When BMe3 adsorbed on bare Ru(0001) (coverage 0.99 per nm², intact) is calculated with rev-vdW-DF2, the shortest bond from adsorbate H to surface Ru is 1.89 Å.
We ran rev-vdW-DF2 on the H adatom on O-precovered, Al-terminated RuAl(100) (20.5 O/nm²) (1.07 nm² cell) (remark: the surface itself rearranges; an adsorbed state may be short-lived; the layer has a lower arrangement that the search missed; may include a further rebuilding of the surface) and found that its shortest bond from adsorbate H to surface Ru is 1.79 Å.